formula  space group  system  theory  remark  result
BaBi$_{6}$O$_{4}$(PO$_{4}$)$_{4}$  P$\bar{1}$  -  r2SCAN meta-GGA  without LO-TO splitting  highest optical phonon frequency at Γ 1053 cm-1
HgInPSe  R3m  n-type conduction  r2SCAN + SOC  The undoped crystal's own electrons and holes change the coefficient by 10 μV/K or more up to 10¹⁸ per cm³ at 600 K and up to 10¹⁸ at 900 K, and the second set's often at heavier doping and lower temperature too. Those values hang on the gap, and on giving electrons and holes the same relaxation time. r2SCAN usually makes a gap too narrow. HSE06 gives these bands a gap of 0.55 eV  thermopower at 300 K for a doping level of 1e+18 cm⁻³ -111 μV K⁻¹; thermopower at 300 K for a doping level of 1e+19 cm⁻³ -41 μV K⁻¹